Calculated properties

Q: What does DFT (r2SCAN) give for neutral Co on the Zn site (Co_{Zn}) (site 1 of 4) in Co2AgZn9 in P4/mmm (48-atom cell)?
A: The mean outward relaxation of the nearest neighbours around the defect is -0.055 Å and the maximum host-atom displacement Δr_max is 0.112 Å.